Simulation summary

1. Ga4TeSe2S [P3m1]: PBE+D3(BJ) formation energy per atom -0.50 eV per atom
2. GaInPt [F-43m]: PET-OMAD-S (machine-learned potential) formation energy per atom -0.47 eV per atom
3. Mn4Ca3SrO12 [Pm]: PBE+U formation energy per atom -2.49 eV per atom
4. V2Ta3N5 [Amm2]: r²SCAN formation energy per atom -1.29 eV per atom